DFT results

compound; space group; system; theory; density of states N(E) averaged over approximately E_F ± 0.2 eV [states/eV per atom]
Ag3BiTe4(0 1 0); No. 31; 15.5 Å film; DFT (PBEsol); 0.504